Calculated properties

crystal	symmetry	method	result
cerium palladium sulfide (Ce2PdS4)	Fdd2	r2SCAN meta-GGA	volume per atom 21.9 Å3/atom
Pb2Rb2Te2S	C2/m	r²SCAN+rVV10 shifted to the HSE06 gap	n(589 nm) nearly ⊥ ab 2.89; index of refraction at 589 nm along a principal axis tilted 4° from a 3.73; n (E ∥ b, λ = 589 nm) 3.97